Calculated properties

Task: estimate the HSE06 result for V_Si near SiO$_{2}$/4H-SiC on the polar (0001) and (000-1) faces (4H-SiC(000$\bar{1}$)/SiO$_{2}$, C face, interface 2, 6.4 Å inside the SiC, site coordination 4 C) (remark: one site in one model; this method missed its lab check).
Answer: thermodynamic charge-state transition energy (-1/-2) measured from the valence band top of 4H-SiC 2.40 eV, -1/-2 transition level below the CBM of 4H-SiC 0.74 eV, E$_{t}$ − E$_{v}$ (-1/-2), a-SiO$_{2}$ 4.85 eV, (-1/-2) charge transition level below the CBM of amorphous SiO$_{2}$ 2.62 eV, thermodynamic charge-state transition energy (-2/-3) measured from the valence band top of 4H-SiC 2.70 eV and -2/-3 transition level below the CBM of 4H-SiC 0.43 eV

Q: What does HISS give for a near-interface O vacancy in Al$_{2}$O$_{3}$/4H-SiC(0001) (0.5 Å into the amorphous Al2O3 from interface 2, the C face, (000-1), of 4H-SiC against Al2O3, at a site bonded to 1 Al + 1 C) (remark: one site in one model; one charge is only metastable; a lower structure may be missing; the same calculation in HSE06 missed its lab check)?
A: The thermodynamic charge-state transition energy (+2/+1) measured from the valence band top of 4H-SiC is -0.32 eV.